When NdCu3Ga4O12 (space group Im-3, No. 204) is calculated with r2SCAN+U (remark: 4f moments left out), the net magnetic moment is 0.0 μB/atom.
We ran DFT-r2SCAN on CaCu2O2 (space group I4_1/amd, No. 141) and found that its net magnetic moment is 0.0 μB/atom.
When LuIrGe (space group Pnma, No. 62) is calculated with DFT-r2SCAN, the net magnetic moment is 0.0 μB/atom.
We ran DFT-r2SCAN on FePd2Au (space group P4/mmm, No. 123) and found that its net magnetic moment is 0.0 μB/atom.
When Hf9W4B (space group P63/mmc) is calculated with DFT-r2SCAN, the net magnetic moment is 0.0 μB/atom.
When Ho4Te3S4 (space group C2/m, No. 12) is calculated with r2SCAN+rVV10 (remark: 4f moments left out), the net magnetic moment is 0.0 μB/atom.
When Y5Ag2Sb (space group I4/mcm, No. 140) is calculated with r2SCAN+rVV10, the net magnetic moment is 0.0 μB/atom.
When Hf2TiO6 (space group Pbcn, No. 60) is calculated with r2SCAN+rVV10, the net magnetic moment is 0.0 μB/atom.
When FeCo5 (space group Cmmm, No. 65) is calculated with revTPSS, the net magnetic moment is 1.8 μB/atom.
We ran DFT-r2SCAN on Mg5ZnN4 (space group Pmmn, No. 59) and found that its net magnetic moment is 0.0 μB/atom.
When Fe6CoGe (space group P4/mmm) is calculated with DFT-r2SCAN, the net magnetic moment is 2.2 μB/atom.
We ran r2SCAN+rVV10 on La3N2 (space group P-3m1, No. 164) (remark: the magnetic order is undecided) and found that its net magnetic moment is 0.1 μB/atom.
We ran DFT-r2SCAN on Mg2Si (space group Pnma) and found that its net magnetic moment is 0.0 μB/atom.
When mullite-type Bi2Fe4O9 is calculated with r2SCAN+U, the net magnetic moment is 0.0 μB/atom.
When BiCu8In7Se8S8 (space group C2) is calculated with r2SCANh, the net magnetic moment is 0.0 μB/atom.
We ran DFT-r2SCAN on BiIn3Te2 (space group I4/mmm) and found that its net magnetic moment is 0.0 μB/atom.
We ran DFT-r2SCAN on Ta8Mn (space group I4/mmm, No. 139) and found that its net magnetic moment is 0.2 μB/atom.
We ran DFT-r2SCAN on Cr2Ta3O12 (space group P2/c, No. 13) and found that its net magnetic moment is 0.2 μB/atom.
When TaFe2 (space group P63/mmc) is calculated with DFT-r2SCAN, the net magnetic moment is 1.4 μB/atom.
When Cd2OSe (space group I-42d, No. 122) is calculated with DFT-HSE06, the net magnetic moment is 0.0 μB/atom.
When Zr4TlC3 (space group P6_3/mmc, No. 194) is calculated with DFT-r2SCAN, the net magnetic moment is 0.0 μB/atom.
We ran DFT-r2SCAN on Ba8InRh7F40 (space group P-1) and found that its net magnetic moment is 0.0 μB/atom.
When Hf4CuGe4 (space group Pnma) is calculated with DFT-r2SCAN, the net magnetic moment is 0.0 μB/atom.
We ran DFT-r2SCAN on Sr3V5O12 (space group Ia-3d, No. 230) and found that its net magnetic moment is 0.3 μB/atom.
When La2SnAs (space group R-3m) is calculated with r2SCAN+rVV10, the net magnetic moment is 0.0 μB/atom.
We ran DFT-r2SCAN on Ti2BN (space group Cmcm, No. 63) and found that its net magnetic moment is 0.0 μB/atom.
When LiSrBi (space group Pnma, No. 62) is calculated with DFT-r2SCAN, the net magnetic moment is 0.0 μB/atom.
When MgZnS2 (space group P-4m2, No. 115) is calculated with DFT-r2SCAN, the net magnetic moment is 0.0 μB/atom.
When NpSc5Ru6 (space group Cmmm, No. 65) is calculated with DFT-r2SCAN (remark: the magnetic order is undecided), the net magnetic moment is 0.1 μB/atom.
When Sc2ZrN3 (space group Immm, No. 71) is calculated with r2SCAN+rVV10, the net magnetic moment is 0.0 μB/atom.
We ran DFT-r2SCAN on Zr4Al3C6 (space group P6_3/mmc, No. 194) and found that its net magnetic moment is 0.0 μB/atom.
We ran DFT-HSE06 on TlV3O8 (space group P2_1/m, No. 11) and found that its net magnetic moment is 0.0 μB/atom.